Simulation summary

BaIn2(P2O7)2 (C2/c, no. 15), neutral oxygen vacancy, 8f position, fractional coordinates 0.07, 0.32, 0.41, oxygen-rich environment | r2SCAN meta-GGA | ΔEf 4.3 eV
chromium nickel boride (Cr2NiB2) (Immm, no. 71), neutral boron vacancy, B-rich chemical potentials | r2SCAN meta-GGA | ΔEf 2.0 eV
calcium hafnium oxide (CaHfO3) (R-3, no. 148), neutral oxygen vacancy, O-rich chemical potentials | r2SCAN meta-GGA | ΔEf 7.1 eV
Heusler Ru2MnGa (Fm-3m, no. 225), neutral ruthenium vacancy, Ru-rich chemical potentials | r2SCAN meta-GGA | ΔEf 1.7 eV
monoclinic ZnWO4, neutral zinc vacancy, Zn-rich chemical potentials | r2SCAN meta-GGA | ΔEf 6.9 eV
yttrium ruthenium silicide (YRuSi) (Pnma, no. 62), neutral silicon vacancy, Si-rich chemical potentials | r2SCAN meta-GGA | ΔEf 3.5 eV
Sr6YAl(BO3)6 (R-3, no. 148), neutral aluminum vacancy, Al-rich chemical potentials | r2SCAN meta-GGA | ΔEf 12.4 eV
V-Sn compound V5Sn (Cmmm, no. 65), neutral vanadium vacancy, 2a position, fractional coordinates 0, 0, 0, vanadium-rich environment | r2SCAN meta-GGA | ΔEf 1.1 eV